- KYRuH6 (F-43m): N12 static relative permittivity 18.2